DFT results

Task: estimate the transition-state theory on r2SCAN+rVV10 result for dicarbonyl(methylcyclopentadienyl)(nitrosyl)molybdenum adsorbed on a full inhibitor layer of (dimethylamino)trimethylsilane (bound by SiMe3(NMe2) + H* → SiC3H9* + C2H7N; 2.7 per nm²), less one molecule per cell, on non-crystalline Al₂O₃ with 7.2 surface OH groups per square nanometer (surface cell area 1.11 nm²) (remark: not checked against measurements; one patch of a glass that a learned potential made; the slab has a lower form; with estimated vibrations).
Answer: Arrhenius parameter E_a of molecular desorption at 250 °C 0.81 eV, log10(ν_des / s⁻¹) for desorption of the intact molecule at 250 °C 19.6, log10 of the molecular desorption rate constant in s⁻¹ at 150 °C 9.9, log10 of the molecular desorption rate constant in s⁻¹ at 250 °C 11.8 and log10 of the molecular desorption rate constant in s⁻¹ at 350 °C 13.0

Task: estimate the transition-state theory on r2SCAN+rVV10 result for (cyclopentadienyl)tris(dimethylamido)hafnium adsorbed on a full inhibitor layer of diethyl sulfide (bound by Et2S → C2H5S* + C2H5*; 2.5 per nm²) on pristine Ru(0001) (surface cell area 1.57 nm²) (remark: not checked against measurements; with estimated vibrations).
Answer: Arrhenius parameter E_a of molecular desorption at 250 °C 0.78 eV, log10(ν_des / s⁻¹) for desorption of the intact molecule at 250 °C 19.1, log10 of the molecular desorption rate constant in s⁻¹ at 150 °C 9.7, log10 of the molecular desorption rate constant in s⁻¹ at 250 °C 11.5 and log10 of the molecular desorption rate constant in s⁻¹ at 350 °C 12.7

Task: estimate the transition-state theory on rev-vdW-DF2//r2SCAN+rVV10 result for tricarbonyl(1,3-cyclohexadiene)ruthenium adsorbed on a full inhibitor layer of trimethoxy(propyl)silane (bound by Si(nPr)(OMe)3 + H* → SiC5H13O2* + CH4O; 2.8 per nm²), less one molecule per cell, on amorphous SiO2 with 4.1 OH per nm² (1.45 nm² cell) (remark: not checked against measurements; one patch of a glass that a learned potential made; the slab has a lower form; with estimated vibrations).
Answer: Arrhenius parameter E_a of molecular desorption at 250 °C 0.55 eV, log10 of the molecular desorption rate constant in s⁻¹ at 150 °C 11.5 and log10 of the molecular desorption rate constant in s⁻¹ at 250 °C 12.8

Task: estimate the transition-state theory on optB88-vdW//r2SCAN+rVV10 result for (tert-butyl)phosphine adsorbed on a-Si₃N₄ slab terminated by NH₂ (4.3 nm⁻²) and NH (4.3 nm⁻²) (surface cell area 1.16 nm²) (remark: not checked against measurements; one patch of a glass that a learned potential made; the slab has a lower form).
Answer: Arrhenius parameter E_a of molecular desorption at 250 °C 0.52 eV, log10 of the molecular desorption rate constant in s⁻¹ at 150 °C 10.0, log10 of the molecular desorption rate constant in s⁻¹ at 250 °C 11.2, log10 of the molecular desorption rate constant in s⁻¹ at 350 °C 12.0 and log10 of the molecular desorption rate constant in s⁻¹ at 450 °C 12.6

Q: What does transition-state theory on HSE06-D3(BJ)//r2SCAN+rVV10 give for 1,2,4-triazole adsorbed on amorphous HfO2 with 6.7 OH per nm² (1.19 nm² cell) (remark: not checked against measurements; one patch of a glass that a learned potential made)?
A: The Arrhenius parameter E_a of molecular desorption at 250 °C is 1.40 eV, the log10 of the molecular desorption rate constant in s⁻¹ at 150 °C is 0.6, the log10 of the molecular desorption rate constant in s⁻¹ at 250 °C is 3.8, the log10 of the molecular desorption rate constant in s⁻¹ at 350 °C is 6.0 and the log10 of the molecular desorption rate constant in s⁻¹ at 450 °C is 7.5.

Q: What does transition-state theory on r2SCAN+rVV10 give for tetraisopropoxohafnium adsorbed on a full inhibitor layer of butanethiol (bound by BuSH → C4H9* + S* + ½ H2; 2.7 per nm²) on bare W(110) (1.48 nm² cell) (remark: not checked against measurements; with estimated vibrations)?
A: The Arrhenius parameter E_a of molecular desorption at 250 °C is 0.88 eV, the log10(ν_des / s⁻¹) for desorption of the intact molecule at 250 °C is 19.9, the log10 of the molecular desorption rate constant in s⁻¹ at 150 °C is 9.3, the log10 of the molecular desorption rate constant in s⁻¹ at 250 °C is 11.4 and the log10 of the molecular desorption rate constant in s⁻¹ at 350 °C is 12.7.

Task: estimate the transition-state theory on HSE06-D3(BJ)//r2SCAN+rVV10 result for ethanol adsorbed on non-crystalline Ta₂O₅ with 4.7 surface OH groups per square nanometer (surface cell area 1.27 nm²) (remark: not checked against measurements; one patch of a glass that a learned potential made; the slab has a lower form).
Answer: Arrhenius parameter E_a of molecular desorption at 250 °C 1.03 eV, log10 of the molecular desorption rate constant in s⁻¹ at 150 °C 4.8, log10 of the molecular desorption rate constant in s⁻¹ at 250 °C 7.2, log10 of the molecular desorption rate constant in s⁻¹ at 350 °C 8.8 and log10 of the molecular desorption rate constant in s⁻¹ at 450 °C 9.9

Task: estimate the transition-state theory on r2SCAN+rVV10 result for (1-ethyl-1,4-cyclohexadiene)(ethylbenzene)ruthenium adsorbed on TiN (100), bare (surface cell area 1.16 nm²) (remark: not checked against measurements; a lower, reacted state exists; crowded by its periodic images).
Answer: Arrhenius parameter E_a of molecular desorption at 250 °C 1.17 eV, log10(ν_des / s⁻¹) for desorption of the intact molecule at 250 °C 18.2, log10 of the molecular desorption rate constant in s⁻¹ at 150 °C 4.2, log10 of the molecular desorption rate constant in s⁻¹ at 250 °C 6.9, log10 of the molecular desorption rate constant in s⁻¹ at 350 °C 8.7 and log10 of the molecular desorption rate constant in s⁻¹ at 450 °C 10.0

Task: estimate the transition-state theory on r2SCAN+rVV10 result for bis(cyclopentadienyl)dimethylhafnium adsorbed on hydroxylated m-ZrO₂(1̄11), bridging OH coverage 4.5 nm⁻² (surface cell area 1.33 nm²) (remark: not checked against measurements; includes a rearrangement of the surface).
Answer: Arrhenius parameter E_a of molecular desorption at 250 °C 0.95 eV, log10(ν_des / s⁻¹) for desorption of the intact molecule at 250 °C 18.0, log10 of the molecular desorption rate constant in s⁻¹ at 150 °C 6.6, log10 of the molecular desorption rate constant in s⁻¹ at 250 °C 8.8, log10 of the molecular desorption rate constant in s⁻¹ at 350 °C 10.3 and log10 of the molecular desorption rate constant in s⁻¹ at 450 °C 11.3

Task: estimate the transition-state theory on r2SCAN+rVV10 result for HfCl4 adsorbed on pristine Co(0001) (surface cell area 0.84 nm²).
Answer: Arrhenius parameter E_a of molecular desorption at 250 °C 2.09 eV, log10(ν_des / s⁻¹) for desorption of the intact molecule at 250 °C 16.7, log10 of the molecular desorption rate constant in s⁻¹ at 150 °C -8.2, log10 of the molecular desorption rate constant in s⁻¹ at 250 °C -3.4, log10 of the molecular desorption rate constant in s⁻¹ at 350 °C -0.2 and log10 of the molecular desorption rate constant in s⁻¹ at 450 °C 2.1

Q: What does transition-state theory on optB88-vdW//r2SCAN+rVV10 give for Mo(C6H6)2 adsorbed on a full inhibitor layer of butanethiol (bound by BuSH → C4H9S* + ½ H2; 5.9 per nm²), less one molecule per cell, on bare Mo(110) (1.54 nm² cell) (remark: not checked against measurements; a structure isn't fully relaxed; with estimated vibrations)?
A: The Arrhenius parameter E_a of molecular desorption at 250 °C is 0.64 eV, the log10 of the molecular desorption rate constant in s⁻¹ at 150 °C is 8.8, the log10 of the molecular desorption rate constant in s⁻¹ at 250 °C is 10.3 and the log10 of the molecular desorption rate constant in s⁻¹ at 350 °C is 11.2.

Q: What does transition-state theory on optB88-vdW//r2SCAN+rVV10 give for aniline adsorbed on bare tetragonal W2N(001), of the β-Mo2N type (1.46 nm² cell) (remark: not checked against measurements; its electronic state is in doubt; the slab has a lower form)?
A: The Arrhenius parameter E_a of molecular desorption at 250 °C is 2.97 eV, the log10 of the molecular desorption rate constant in s⁻¹ at 150 °C is -16.3, the log10 of the molecular desorption rate constant in s⁻¹ at 250 °C is -9.5, the log10 of the molecular desorption rate constant in s⁻¹ at 350 °C is -5.0 and the log10 of the molecular desorption rate constant in s⁻¹ at 450 °C is -1.7.

Task: estimate the transition-state theory on rev-vdW-DF2//r2SCAN+rVV10 result for MoCl5 adsorbed on a full inhibitor layer of acetic acid (bound by AcOH + OH* → C2H3O2* + H2O; 3.8 per nm²) on disordered RuO2 layer on Ru(0001), with 3.8 OH per nm² (a model of ruthenium's native oxide) (1.57 nm² cell) (remark: not checked against measurements; its electronic state is in doubt; one patch of a glass that a learned potential made; with estimated vibrations).
Answer: Arrhenius parameter E_a of molecular desorption at 400 °C 1.04 eV, log10 of the molecular desorption rate constant in s⁻¹ at 250 °C 9.0, log10 of the molecular desorption rate constant in s⁻¹ at 400 °C 11.2 and log10 of the molecular desorption rate constant in s⁻¹ at 550 °C 12.6

Task: estimate the transition-state theory on r2SCAN+rVV10 result for tetrakis(dimethylamido)hafnium adsorbed on a full inhibitor layer of 1,3-dimethylimidazol-2-ylidene (bound by IMe → C5H7N2* + ½ H2; 3.4 per nm²) on pristine Cu(111) (surface cell area 1.48 nm²) (remark: not checked against measurements; with estimated vibrations).
Answer: Arrhenius parameter E_a of molecular desorption at 250 °C 0.65 eV, log10(ν_des / s⁻¹) for desorption of the intact molecule at 250 °C 19.1, log10 of the molecular desorption rate constant in s⁻¹ at 150 °C 11.3 and log10 of the molecular desorption rate constant in s⁻¹ at 250 °C 12.8

Task: estimate the transition-state theory on rev-vdW-DF2//r2SCAN+rVV10 result for 3-hexyne adsorbed on clean C54-TiSi₂(001) (surface cell area 1.57 nm²) (remark: not checked against measurements; the adsorbed molecule has a nearly broken bond; the slab has a lower form).
Answer: Arrhenius parameter E_a of molecular desorption at 250 °C 2.80 eV, log10 of the molecular desorption rate constant in s⁻¹ at 150 °C -13.4, log10 of the molecular desorption rate constant in s⁻¹ at 250 °C -7.0, log10 of the molecular desorption rate constant in s⁻¹ at 350 °C -2.7 and log10 of the molecular desorption rate constant in s⁻¹ at 450 °C 0.4

Task: estimate the transition-state theory on HSE06-D3(BJ)//r2SCAN+rVV10 result for tricarbonyl(trimethylenemethane)ruthenium adsorbed on amorphous MoO₃ slab with a surface OH density of 4.1 per nm², modeling the native oxide on molybdenum (surface cell area 1.46 nm²) (remark: not checked against measurements; one patch of a glass that a learned potential made).
Answer: Arrhenius parameter E_a of molecular desorption at 250 °C 0.60 eV, log10 of the molecular desorption rate constant in s⁻¹ at 150 °C 10.0, log10 of the molecular desorption rate constant in s⁻¹ at 250 °C 11.4, log10 of the molecular desorption rate constant in s⁻¹ at 350 °C 12.4 and log10 of the molecular desorption rate constant in s⁻¹ at 450 °C 13.0

Task: estimate the transition-state theory on optB88-vdW//r2SCAN+rVV10 result for MoCl5 adsorbed on a full inhibitor layer of aniline (bound by aniline + OH* → C6H6N* + H2O; 4.2 per nm²), less one molecule per cell, on Cu₂O(100) with 5.6 bridging OH per 100 Å² (model for the native oxide on copper) (surface cell area 1.43 nm²) (remark: not checked against measurements; the adsorbed precursor is ionized, so this holds only at about one per cell; with estimated vibrations).
Answer: Arrhenius parameter E_a of molecular desorption at 400 °C 1.64 eV, log10 of the molecular desorption rate constant in s⁻¹ at 250 °C 0.4, log10 of the molecular desorption rate constant in s⁻¹ at 400 °C 4.0 and log10 of the molecular desorption rate constant in s⁻¹ at 550 °C 6.2

Q: What does transition-state theory on rev-vdW-DF2//r2SCAN+rVV10 give for bis(ethylcyclopentadienyl)ruthenium adsorbed on a full inhibitor layer of butylphosphonic acid (bound by BuPO3H2 + OH* → PC4H10O3* + H2O; 3.4 per nm²) on non-crystalline TiO₂ with 4.1 surface OH groups per square nanometer (surface cell area 1.46 nm²) (remark: not checked against measurements; one patch of a glass that a learned potential made; with estimated vibrations)?
A: The Arrhenius parameter E_a of molecular desorption at 250 °C is 0.70 eV, the log10 of the molecular desorption rate constant in s⁻¹ at 150 °C is 9.9, the log10 of the molecular desorption rate constant in s⁻¹ at 250 °C is 11.5 and the log10 of the molecular desorption rate constant in s⁻¹ at 350 °C is 12.6.